{"compound": "cubic germanium(111) surface", "space_group": "Fd-3m", "system": "29.5 Å slab model cleaved across an interlayer gap of 2.46 Å, relaxed with (1×1) periodicity, Ge atom nearest the vacuum", "method": "r²SCAN", "z − z_bulk (z along the outward surface normal) [Å]": -0.01, "lateral displacement relative to the bulk-terminated position [Å]": 0.00, "q_Bader [e]": 0.01, "minimum Ge-Ge distance [Å]": 2.445, "local magnetic moment [μ_B]": 0.27}
{"compound": "Mo(C6H6)(CO)3* → Mo(cyclo[CCHCHCHCHCH])(CO)3* + H* on C6H6-precovered Mo(110) (1.7 C6H6/nm²)", "system": "1.75 nm² surface supercell", "method": "harmonic transition-state theory on rev-vdW-DF2", "remark": "this method missed its lab check on clean surfaces' barriers; the barrier may be too high, as the path starts above the reactants' lowest state; may be too fast, as any rise to the separated fragments isn't counted", "log10(k1/s⁻¹), forward step, T = 200 °C": -8.1, "log10(k1/s⁻¹), forward step, T = 300 °C": -4.3, "log10(k1/s⁻¹), forward step, T = 400 °C": -1.6, "log10 of the reactive sticking probability at 300 °C, assuming no blocking by the layer": 0.0}
{"compound": "diamond cubic silicon", "space_group": "Fd-3m", "system": "Sb–Si complex (Sb(Si)–Si(i)), spin magnetic moments of 1 and 0 μB in charge states +2 and +1, respectively", "method": "HISS", "remark": "it has rearranged away from the named sites; the pair isn't bound at some charges; such barriers missed their lab check, and real ones can be far lower", "ΔEb for e⁻ capture (Marcus), initial charge state +2 [eV]": 0.63, "Marcus hole-capture barrier, q = +1 [eV]": 0.10}
{"compound": "amorphous In-Zn-O with In:Zn = 1:5", "system": "Zn atom (bonded to 4 O at 1.95 to 2.00 Å), defect-free, melt-quenched sample 5", "method": "r2SCAN with semicore states", "remark": "such values missed their lab check; a learned potential made the glass", "⁶⁷Zn quadrupolar coupling constant C_Q [MHz]": 15.7}
{"compound": "H_i point defect near the interface of a-Al2O3 on a-SiO2", "system": "on the a-SiO2 side, 0.7 Å from interface 1, bonds: 1 O at charge +1, 2 Al at charge -1", "method": "HSE", "remark": "one site in one model; its depth differs with its charge; this method missed its lab check", "effective correlation energy U for defect charge q = 0 [eV]": -3.28}
{"compound": "luzonite-type Ga3AlAs4", "system": "interstitial Zn, atomically ordered alloy, each species in equilibrium with its pure elemental phase", "method": "HSE", "remark": "a lower state may be missing; not checked against measurements", "ΔHf (EF = E_VBM + Eg/2) [eV]": 2.28, "most stable charge state with the Fermi level at midgap [e]": 2, "ΔEf(q = +2) with the Fermi energy at the VBM [eV]": 0.61}
{"compound": "rock salt ZnO with Mn on 8.33% of the cation sites", "system": "stress-free, one quasi-random Zn44Mn4O48 cell", "method": "r²SCAN", "remark": "not checked against measurements", "a-axis lattice constant [Å]": 4.281}
{"compound": "interstitial H near the interface of SiO2 on the polar faces of 4H-SiC (model 3)", "system": "4.7 Å into the 4H-SiC from interface 2, the C face, (000-1), of 4H-SiC against SiO2, bonded to 1 C at charge +1, bonded to 3 Si at charge -1", "method": "HSE", "remark": "one site in one model", "integrated spin density in charge state +1 [μ_B]": 0.00, "nearest-neighbour distance of the H atom (H–C), q = +1 [Å]": 1.109, "intrinsic atomic orbital (IAO) partial charge of H in charge state +1 [e]": 0.27}
{"compound": "hydroxylated hexagonal La2O3(0001) (10.0 OH/nm²)", "system": "surface O atom (bonded to H and 2 La; accepting an H bond from N; 0.1 Å above the adsorbate-free surface's top heavy atom) beside intact adsorbed aniline, surface coverage 0.83 nm⁻²", "method": "r2SCAN on r2SCAN+rVV10 geometries", "remark": "one of several forms of this termination; the surface is metastable, as it has a lower form; a bond of the surface opens", "ground-state Bader charge of O [e]": -1.32}
{"compound": "amorphous 2:1:1 indium-gallium-zinc oxide", "system": "In atom (bonded to 6 O; 3.87 Å from the defect) at two interstitial H from a split H2 (charge 0; as one H on metal and a hydroxyl; the metals nearest to either H are In at 1.7 Å, Zn at 2.5 Å, Ga at 2.6 Å, In at 2.6 Å and Ga at 3.0 Å)", "method": "LAK on r2SCAN geometries", "remark": "such values missed their lab check, which had only other elements; a learned potential made the glass; the structure isn't a minimum in HSE06", "quadrupole coupling constant C_Q of ¹¹⁵In [MHz]": 156}
{"compound": "bond scission of adsorbed CH3C(CH2)(CH3)NH2 that gives CH3C(CH2)2NH2* and H* on platinum (111)", "method": "rev-vdW-DF2", "dTS(C-H), breaking bond [Å]": 1.45, "ν‡ (magnitude of the imaginary frequency, fixed slab) [1/cm]": 893, "net Bader charge of the adsorbate at the transition state [e]": 0.29, "ZPE(TS) − ZPE(reactant state) [eV]": -0.13}
{"compound": "breaking of the silicon–nitrogen bond of Si(CH3)3-NHSiH3, a cluster mimicking SiCN, by the F⁻ anion with the NH4⁺ cation in water", "system": "explicit solvation by 3 extra waters, 1 molar etchant in preassociated form, associative channel", "method": "LC-ωPBE-D3(BJ)/SMD//B3LYP-D4", "remark": "this method missed its lab check; the change with temperature is unreliable; ωB97M-V's Si-N barriers are far below those from measured etch rates", "log10 k (Eyring, per bond, k in s⁻¹, 80 °C, 1 M preassociated etchant)": 0.8}
{"compound": "titanium nitride", "space_group": "Fm-3m", "system": "ordered alloy with Si on 1 of 8 N sites, neutral Ti8N7Si cell of symmetry Fm-3m", "method": "r²SCAN", "average cell edge a reduced to the host unit cell [Å]": 4.350}
{"compound": "cubic InAl3As4", "space_group": "P-43m", "system": "Zn substitutional on In, atomically ordered alloy", "method": "HSE06 + a hydrogenic model with r2SCAN's band mass", "remark": "not checked against measurements", "E(-1/0) - E_VBM [eV]": 0.09, "E_CBM - E(-1/0) [eV]": 2.07}
{"compound": "amorphous In-Ga oxide (In:Ga = 1:1)", "system": "O atom (neighbours Ga at 1.88 Å (which has 4 O), In at 2.09 Å (6 O), In at 2.21 Å (4 O); 2.35 Å from the defect) at an O vacancy with one H 2.1 Å away (charge -1; as H on metal; the missing O was bonded to 1 In and 2 Ga; the metals nearest to the vacant site are Ga at 1.4 Å, In at 1.7 Å, Ga at 2.5 Å, Ga at 3.4 Å and Ga at 3.4 Å)", "method": "r²SCAN", "remark": "such values missed their lab check; a learned potential made the glass; the structure isn't a minimum in HSE06; metals trap two of the electrons, and in HSE06 such forms are almost never as stable as charge +1", "¹⁷O quadrupole coupling constant (C_Q) [MHz]": 3.00, "quadrupole asymmetry parameter η": 0.03}
{"compound": "amorphous 1:3:6 indium-gallium-zinc oxide", "system": "O atom (bonded to 1 Ga and 2 Zn; 3.71 Å from the defect) at interstitial H (charge -1; as a hydroxyl; nearest metals Zn at 2.3 Å, Zn at 2.5 Å, Ga at 2.6 Å, Ga at 2.6 Å and Zn at 2.7 Å)", "method": "r²SCAN", "remark": "not checked against measurements; a learned potential made the glass; it may ionize in a larger cell; metals trap two of the electrons, and in HSE06 such forms are almost never as stable as charge +1; without the cell's charged background, about 0.2 eV higher per unit of positive charge; with the core hole its sign may differ", "initial-state O 1s core-level binding energy shift relative to the O average in the defect-free film [eV]": -0.46, "initial-state contribution to the O 1s binding energy shift, referenced to the same atom with no defect present [eV]": 0.07}
{"compound": "the reaction Al(C2H5)(dmap)* → Al(dmap)* + C2H5* on Al/Cu-terminated η2-CuAl(001) (axes b < c < a)", "system": "dmap: 1-dimethylamino-2-propoxide", "method": "RPBE//rev-vdW-DF2", "transition-state energy relative to the adsorbed reactant [eV]": 0.90}
{"compound": "amorphous Ga-Zn-O with Ga:Zn = 2:1", "system": "O atom (bonded to 3 Ga; 1.64 Å from the defect) at interstitial H (charge -1; as a hydroxyl; nearest metals Zn at 2.3 Å, Ga at 2.4 Å, Ga at 2.5 Å, Ga at 2.7 Å and Ga at 2.8 Å)", "method": "r²SCAN", "remark": "such values missed their lab check; a learned potential made the glass; metals trap two of the electrons; includes a lasting rearrangement of the glass", "¹⁷O quadrupole coupling constant (C_Q) [MHz]": 4.59, "quadrupole asymmetry parameter η": 0.36}
{"compound": "amorphous 2:3:1 indium-gallium-zinc oxide", "system": "Ga atom (bonded to 4 O; to 5 O without the defect; 2.57 Å from the defect) at interstitial H (charge +1; as a hydroxyl; nearest metals Ga at 2.6 Å, Zn at 2.6 Å, In at 2.7 Å, In at 2.7 Å and In at 2.7 Å)", "method": "HSE06 on r2SCAN geometries", "remark": "such values missed their lab check; a learned potential made the glass; the structure isn't a minimum in HSE06; includes a lasting rearrangement of the glass", "NQCC C_Q for Ga-71 [MHz]": 33.2}
{"compound": "a-InGaZnO4 surface at a coverage of 6.9 OH/nm²", "system": "band of the antisymmetric W-F stretch of F bonded to W (one mode per cell) at the reacting site after the step O-H* + WF6 → O-WF5* + HF, 1.2 nm² supercell", "method": "r2SCAN+rVV10", "remark": "not checked against measurements; one small patch, and a learned potential made the glass; the product may have lower forms", "IR band intensity per simulation cell (electric field along the surface normal) [km/mol]": 5.6}
{"compound": "W/o-Hf0.5Zr0.5O2/W stack in short circuit ((001)-oriented Pca2_1 film, (110)-oriented metal)", "system": "8 cation planes thick, ordered alloy, bcc W strained to fit the film, abrupt single-domain model, polarization counted from cubic fluorite, with Ti in place of the metal of the electrode's first plane at its top interface, polarized away from the top interface, at the interface that the polarization points away from", "method": "r2SCAN+rVV10", "remark": "not checked against measurements", "distance along the interface normal from the film's last cations to the 1st electrode layer [Å]": 2.86, "interface-plane rumpling on the electrode side [Å]": 0.23, "area-normalized Bader charge of the adjacent half-electrode [e/nm²]": 5.97, "average net charge on the film's outermost oxygen atoms from Bader analysis [e]": -1.39, "maximum vertical offset Δz of the film's O from its outermost cations (positive toward the electrode) [Å]": 1.75}
{"compound": "rutile germania", "system": "Cd substitutional on Ge", "method": "HSE", "ZPL energy for electron capture by the -1 charge state [eV]": 2.33, "lattice reorganization energy λ (e⁻ capture, initial q = -1) [eV]": 0.71, "average phonon energy for electron capture in charge state -1 [meV]": 80, "lower bound on the HR factor for electron capture at charge -1": 8.9, "classical electron capture barrier for charge state -1 [eV]": 0.92, "vertical emission energy for radiative electron capture by the -1 state [eV]": 1.62}
{"compound": "hydroxylated monoclinic ZrO2(001), with 7.5 bridging OH per nm²", "system": "band of the O-H stretch of weakly hydrogen-bonded OH bonded to two Zr (one mode per cell) at the reacting site after the step O-H* + MoO2Cl2 → O-MoO2Cl* + HCl, 1.1 nm² cell", "method": "rev-vdW-DF2", "remark": "not checked against measurements; the product may have lower forms", "IR band intensity per simulation cell (electric field along the surface normal) [km/mol]": 36}
{"compound": "w-aluminum nitride", "system": "Be–vacancy complex (Be(Al)–V(N)), spin magnetic moments of 1 and 0 μB in charge states +1 and 0, respectively", "method": "DD-r2SCAN", "E(0/+1) - E_VBM [eV]": 2.35, "E_CBM - E(0/+1) [eV]": 4.30}
{"compound": "β-Si3N4(0001) with OH and NH coverages of 6.0 and 6.0 nm⁻²", "system": "band of the antisymmetric Si-N stretch of NH bonded to two Si (mixed with the Si-O stretch of OH bonded to Si; one mode per cell) at the reacting site before the step O-H* + HfCl4 → O-HfCl3* + HCl, 1.5 nm² supercell", "method": "r2SCAN+rVV10", "average length of the stretching bonds [Å]": 1.717, "k∥ (Cartesian, interatomic, along the bond) [eV/Å²]": 19.5, "contrib. of named motion to band [%]": 36}
{"compound": "amorphous 2:1:3 indium-gallium-zinc oxide", "system": "O atom (bonded to 1 In, 1 Ga and 2 Zn; 2.75 Å from the defect) at an O vacancy (charge +2; the missing O was bonded to 2 In and 1 Zn; nearest metals In at 2.3 Å, In at 2.5 Å, Zn at 2.8 Å, Ga at 2.9 Å and Ga at 3.0 Å)", "method": "HSE06 on r2SCAN geometries", "remark": "such values missed their lab check; a learned potential made the glass", "¹⁷O quadrupole coupling constant (C_Q) [MHz]": -4.54}
{"compound": "bond scission of adsorbed CH3C(CH2)OH that gives CH3C(CH)OH* and H* on iridium (100)", "method": "rev-vdW-DF2", "remark": "not checked against measurements", "reaction energy with each species adsorbed separately [eV]": -0.33}
{"compound": "gas-phase reaction MoO2Br2 + Si(CH3)(OSiH3)3 → MoO2(CH3)Br + SiBr(OSiH3)3", "system": "second reactant: a molecular model of a methyl; surface modeled: a low-k organosilicate", "method": "ωB97X-D3(BJ)", "entropy change of the reaction at 298 K and 1 bar [J/(mol K)]": 21.5}
{"compound": "gaseous Ti(CH2tBu)Cl3", "system": "name: trichloro(neopentyl)titanium", "method": "ωB97M-V without VV10//ωB97X-D3(BJ)", "dipole moment [D]": 2.48}
{"compound": "oxygen vacancy with incorporated nitrogen near the interface between amorphous SiO2 and the amorphous InGaZnO4 beneath it", "system": "6.3 Å from interface 2 on the amorphous InGaZnO4 side", "method": "r²SCAN", "remark": "one site in one model; shallow levels aren't counted; includes a wider rearrangement of the stack; a more oxidized form may be more stable; its depth differs with its charge", "energetically favored charge state with the Fermi level at the top of the valence band of amorphous InGaZnO4 [e]": 5, "thermodynamically stable charge state for EF at the a-InGaZnO4 CBM [e]": -1}
{"compound": "uncovered (110) face of tungsten", "system": "surface W atom (bonded to 10 W, and to Se of the adsorbate; level with the adsorbate-free surface's top heavy atom; one of 3 alike) beside reacted H2Se (split into Se (on W) and 2 × H (on W)), surface coverage 0.88 nm⁻²", "method": "r2SCAN on r2SCAN+rVV10 geometries", "remark": "other products may be lower", "ground-state Bader charge of W [e]": 0.11, "Bader atomic charge q(W) in the core-hole final state, hole charge counted [e]": -0.48, "spread of the W 4f7/2 initial-state shifts across like atoms (highest minus lowest) [eV]": 0.11}
{"compound": "amorphous phase of Zn2SiO4", "system": "reaction Zn-O + H2 → Zn-H + H-O of one molecule with one Zn-O bond, a single bond of length 3.36 Å selected for low TS energy, target Zn bound to 3 O, departing O bound to 1 Si plus 2 Zn at 65°, 113° and 139° from the bond", "method": "r2SCAN on r2SCAN+rVV10 geometries", "remark": "barely checked against measurements; a learned potential made the glass; other bonds change too; probably about 0.2 eV too low, to judge by coupled cluster on molecules; the search is unsure in glasses with a metal; reducing the cations instead may be far more favourable; the attacked bond doesn't fully break; a higher saddle may lie on the way", "activation energy relative to the molecule's lowest-energy state next to the bond [eV]": 0.28}